{"compound": "fergusonite yttrium niobate", "method": "r2SCAN+D3(BJ)-ATM", "E_form [eV atom⁻¹]": -3.49}
{"compound": "SnSiO4", "space_group": "C2221", "system": "(110) surface, 15.3 Å film", "method": "LDA", "EA [eV]": 6.32}
{"compound": "CaC2-II", "space_group": "C2/c", "system": "(010) surface, 6.1 Å film", "method": "PET-MAD-S 1.6+D3(BJ) (machine-learned potential)", "specific surface energy [J/m^2]": 1.10}
{"compound": "HfSeTe", "space_group": "P3m1, trigonal", "method": "LDA", "mean density of states in a window of roughly ±0.2 eV centred on EF [states/eV per atom]": 0.238, "mean Fermi speed [10⁵ m/s]": 4.329}
{"compound": "Ti2SiGe", "space_group": "C2/m", "system": "(010) surface, 5.5 Å film", "method": "LDA", "mean density of states in a window of roughly ±0.2 eV centred on EF [states/eV per atom]": 1.033}
{"compound": "vacancy-ordered double perovskite Cs2SnCl6", "space_group": "Fm-3m", "system": "(110) surface, 14.6 Å film", "method": "r2SCAN", "IP [eV]": 7.48}
{"compound": "ordered MgSe₀.₇₅Te₀.₂₅(010)", "space_group": "Cm, monoclinic", "system": "film 6.4 angstroms in thickness", "method": "PBEsol", "average nearest-neighbour interatomic distance [angstrom]": 2.546, "geometric slab thickness excluding atomic radii [angstrom]": 4.895, "closest atom–atom distance [angstrom]": 2.493}
{"compound": "MnCo(110)", "space_group": "Pm-3m, cubic", "system": "film 6.0 angstroms in thickness", "method": "PBEsol", "average nearest-neighbour interatomic distance [angstrom]": 2.378, "geometric slab thickness excluding atomic radii [angstrom]": 4.049, "closest atom–atom distance [angstrom]": 2.319}
{"compound": "ordered Hf₀.₅Zr₀.₅SnS₄", "space_group": "Pm, monoclinic", "method": "LDA", "remark": "doubtful: it includes the strain energy of another functional's geometry", "E_form [eV atom⁻¹]": -1.07}
{"compound": "TaYBr₅Cl₃", "space_group": "P1, triclinic", "method": "PBE+D3(BJ)", "density ρ [g/cm^3]": 4.129, "average nearest-neighbour interatomic distance [angstrom]": 2.485, "lattice parameter a [angstrom]": 6.467, "unit-cell parameter b [angstrom]": 6.489, "lattice parameter c [angstrom]": 7.670, "mean nearest-neighbour distance of Cl [angstrom]": 2.345}
{"compound": "scheelite-type lutetium orthovanadate(001)", "system": "film 5.5 angstroms in thickness", "method": "r2SCAN", "EA [eV]": 4.43}
{"compound": "ordered Na₀.₇₅Li₀.₂₅I(10-10)", "space_group": "R-3m, rhombohedral", "system": "film 5.2 angstroms in thickness", "method": "PBE", "EA [eV]": 2.62}